At the r2SCAN on r2SCAN+rVV10 geometries level, a C atom (in a molecule with no bond to the surface; bonded to H and 2 C; one of 5 alike) of intact adsorbed benzaldehyde on hydroxylated α-Al2O3(0001), with 15.3 bridging OH per nm² (coverage 0.73 per nm²) shows a net Bader charge of the carbon atom in the ground state of 0.02 e and a range of initial-state C 1s core-level shifts among like atoms (max − min) of 0.14 eV.
At the r2SCAN on r2SCAN+rVV10 geometries level, a C atom (bonded to 2 H and O, and to O of the surface) of intact adsorbed HCHO on OH-terminated m-HfO2(-111) (terminal OH: 2.3 nm⁻², bridging OH: 2.3 nm⁻²) (at a coverage of 0.76/nm²) (remark: a bond of the surface opens) shows a net Bader charge of the carbon atom in the ground state of 1.09 e, a q_Bader(C) with the core hole (hole charge included) of -0.02 e and a Bader electrons gained by the adsorbate upon core-hole creation (overestimates the charge transfer) of 0.66.